According to GGA-PBEsol, Ga3AlP2Bi2 [R3m] has an average DOS within approximately ±0.2 eV of the Fermi level of 0.094 states/eV per atom, a Voigt–Reuss–Hill shear modulus of 26.20 GPa, a VRH Young's modulus of 67.90 GPa, a C11 of 91.41 GPa, a C12 of 39.70 GPa and a C13 of 32.21 GPa.